Computed values

DFT-r2SCAN run on orthorhombic Ni1 Pr3 Sn2 [Pnma, #62] finished: formation energy = -0.73 eV per atom
DFT-r2SCAN run on hexagonal Cu9 Mg2 Pr1 [P6_3/mmc, #194] finished: formation energy = -0.15 eV per atom
DFT-r2SCAN run on rhombohedral sodium gallate [R-3m, #166] finished: formation energy = -2.04 eV per atom
r2SCAN+rVV10 run on VWAsP [Pmn21] finished: formation energy = -0.50 eV per atom
r2SCAN+U run on 9R-barium manganite [R-3m, #166] finished: formation energy = -2.54 eV per atom
DFT-r2SCAN run on orthorhombic Ag24 Li7 [Amm2, #38], treated as non-magnetic finished: formation energy = -0.08 eV per atom
r2SCAN+U run on Ho8Cr7O28(NO4) [I222] finished: formation energy = -2.67 eV per atom
r2SCAN+rVV10 run on Cd3W(H2PO3)8·4H2O [P1] finished: formation energy = -1.40 eV per atom
r2SCAN+rVV10 run on rhombohedral Gd5 N1 [R-3m, #166] finished: formation energy = -0.56 eV per atom
DFT-r2SCAN run on cubic Hf4 N1 [Pm-3m, #221], treated as non-magnetic finished: formation energy = -0.76 eV per atom
DFT-r2SCAN run on rhombohedral Te2 Y3 [R-3m, #166] finished: formation energy = -1.19 eV per atom
r2SCAN+U run on Li4Mn3Ti5O16 [Cm] finished: formation energy = -2.77 eV per atom
DFT-r2SCAN run on Pu3Co [Cmcm] finished: formation energy = -0.03 eV per atom
DFT-r2SCAN run on cubic As1 In31 N32 [Pm-3m, #221] finished: formation energy = 0.10 eV per atom
PBE0 run on La6TaO12 [P-1] finished: formation energy = -3.40 eV per atom
r2SCAN+rVV10 run on trigonal C1 Ga3 N3 Si1 [P3m1, #156] finished: formation energy = -0.62 eV per atom